Calculated properties

DFT (r2SCAN) gives HgZn<sub>4</sub>SeTe<sub>4</sub> (Cm) (biaxially strained by +1.5% in the (001) plane, cell otherwise fixed) a wavenumber of the lowest-lying optical phonon at the Brillouin zone centre (negative if imaginary) of 28.07 cm^-1.

DFT (r2SCAN) predicts that BaCo<sub>2</sub>Si<sub>2</sub> (I4/mmm) has a wavenumber of the lowest-lying optical phonon at the Brillouin zone centre (negative if imaginary) of 112.7 cm^-1.

DFT-PBEsol predicts that Hf<sub>5</sub>In (P4/mmm) has a wavenumber of the lowest-lying optical phonon at the Brillouin zone centre (negative if imaginary) of 70.82 cm^-1.

HSE06+D3(BJ) gives Al<sub>2</sub>S<sub>3</sub> (aluminum sulfide) (C2/m) a wavenumber of the lowest-lying optical phonon at the Brillouin zone centre (negative if imaginary) of 60.88 cm^-1.